crystal & case & method & remark & thermochemical onset at 0 K [eV] \\
\hline
gas-phase dissociative electron attachment e⁻ + Fe(CO)3(py) → Fe(CO)2(py)⁻ + CO & py: pyridine & ωB97M-V//ωB97X-D3(BJ) & not checked against measurements; a ground state's spin is unsure; spin-contaminated & 0.39 \\